Q: What does DFT (r2SCAN) give for Sr6Ni3O11 [Immm]?
A: The bulk modulus K is 120 GPa.

Q: What does DFT (r2SCAN) give for Cr₂Co₄P₃ [Pm]?
A: The bulk modulus K is 194 GPa.

Task: estimate the DFT (r2SCAN) result for Li₂CuSiO₄ [C2/c].
Answer: bulk modulus K 107 GPa

Task: estimate the DFT (r2SCAN) result for ScHfPt₆ [R-3m].
Answer: bulk modulus K 236 GPa